Crystal & Symmetry & System & experiment & Method & Remark & Result \\
\hline
ScAuSn5 & P4/mmm & - & - & PBEsol & without LO-TO splitting & highest phonon wavenumber at q = 0 (without LO–TO splitting) 169 cm-1 \\
Ti$_{7}$AlN$_{2}$ & Fm$\bar{3}$m & - & - & HSE06 & - & calculated E$_{g}$ 0.00 eV \\
PuAu$_{5}$ & P6/mmm & - & - & r2SCAN & - & D(E) averaged from about 0.2 eV below to about 0.2 eV above E$_{F}$ 0.984 states/eV per atom; spin polarization around the Fermi energy 63.65 %; maximum spin magnetic moment on a single atom 5.311 μ_B \\
K2MgGeS4 & I-42m & - & - & r2SCAN & - & conduction-band effective mass 0.74 m₀ \\
Pt5AgSe & P4/mmm & - & - & PBEsol & - & V/N 16.2 Å3/atom \\
Mg$_{2}$CdBr$_{6}$ & C2/m & - & - & PET-OMat-S+D3(BJ) (machine-learned potential) & - & enthalpy of formation -1.56 eV/atom \\
Tl$_{3}$WO$_{3}$F$_{3}$ & R3 & at 4 GPa & - & HSE06 & - & cell parameter a 6.461 Å; c-axis lattice parameter 14.43 Å; crystal density 8.615 g/cm³; average nearest-neighbour interatomic distance 2.145 Å; shortest Tl–neighbor distance in the first coordination shell 2.670 Å; longest Tl bond length in the first coordination shell 3.046 Å \\
Ti$_{3}$Ni$_{2}$Al & P4/mmm & - & - & HSE06 & - & lowest zone-centre optic mode frequency (negative when imaginary) 82.98 cm-1 \\
LiCaCl3 & Cmc21 & +2.25% shear strain between [001] and [010] & - & HSE06+D3 & - & calculated E$_{g}$^dir 6.903 eV; ΔE vs. the undeformed cell 0.557 meV atom⁻¹; τ$_{shear}$ 0.340 GPa \\
MgCd$_{3}$Se$_{2}$Te$_{2}$ & P3m1 & - & - & r2SCAN+D3(BJ) & doubtful: it includes the strain energy of another functional's geometry & enthalpy of formation -0.73 eV/atom \\
CdAuF$_{5}$ & P$\bar{1}$ & - & - & SevenNet-0 (machine-learned potential) & - & G$_{Hill}$ 10.96 GPa; Hill-averaged Young's modulus 28.05 GPa; VRH Poisson's ratio 0.280; polycrystalline P-wave velocity 2.567 km/s; v$_{t}$ (polycrystal) 1.419 km/s; elastic Debye temperature θ$_{D}$ 180.9 K \\
In$_{3}$GaAl$_{2}$As$_{6}$ & Cm & +2.4% biaxial strain in the (001) plane & - & r2SCAN & - & hole effective mass (harmonic mean over directions) 0.124 m₀; median energy of optical transitions 3.974 eV; ΔE vs. the undeformed cell 10.18 meV atom⁻¹; average in-plane stress (σ$_{xx}$ + σ$_{yy}$)/2 (tensile > 0) 2.627 GPa \\
InAl4BAs6 & Cm & on the lattice of InAl4BP6 & - & MN15 & - & calculated E$_{g}$ 2.49 eV \\
NiHgC6N6 & Fm-3m & - & - & MACE-MPA-0 (machine-learned potential) & - & C$_{11}$ 8.46 GPa; C$_{12}$ 31.75 GPa; C$_{44}$ -0.62 GPa \\
Co$_{2}$NiCuAl$_{4}$ & Amm2 & - & - & PET-OMat-S (machine-learned potential) & - & bulk modulus 154 GPa \\
Ba$_{4}$Al$_{6}$O$_{12}$Te & I$\bar{4}$3m & - & - & r2SCAN & - & enthalpy of formation -3.29 eV/atom \\
rutile nickel difluoride & P4$_{2}$/mnm & - & ordered moment = 2 μB (tetragonal, for Ni, 23 K) & r2SCAN & - & maximum spin magnetic moment on a single atom 1.739 μ_B \\
MgTi$_{3}$Fe$_{4}$ & R$\bar{3}$m & - & - & EAM (force field) & - & C$_{44}$ 42.76 GPa; VRH Poisson's ratio 0.342; polycrystalline P-wave velocity 6.096 km/s; v$_{t}$ (polycrystal) 2.991 km/s; elastic Debye temperature θ$_{D}$ 407.6 K \\
MgZn$_{2}$O$_{3}$ & P3m1 & +2.4% uniaxial strain along [11-20], other dimensions held & - & r2SCAN & - & ΔE vs. the undeformed cell 4.361 meV atom⁻¹; longitudinal stress in uniaxial tension (+) or compression (−) 4.858 GPa \\
InLi2AsI6 & R-3 & - & - & HSE06 & - & calculated E$_{g}$ 2.08 eV \\
K$_{2}$HgSiSe$_{4}$ & I$\bar{4}$2m & on the lattice of K2HgGeSe4 & - & PBEsol & - & hole effective mass (harmonic mean over directions) 1.057 m₀; G$_{Hill}$ 10.69 GPa; Hill-averaged Young's modulus 27.68 GPa; C$_{11}$ 37.40 GPa; C$_{12}$ 13.50 GPa \\
Ti3Ru2Pt & P4/mmm & - & - & MACE-MPA-0 (machine-learned potential) & - & enthalpy of formation -0.76 eV/atom \\
MgZn$_{5}$S$_{4}$Se$_{2}$ & P3m1 & - & - & BLYP & - & calculated E$_{g}$^dir 1.578 eV \\
ScTiSnN & P-6m2 & - & - & MACE-MPA-0 (machine-learned potential) & - & V/N 15.8 Å3/atom \\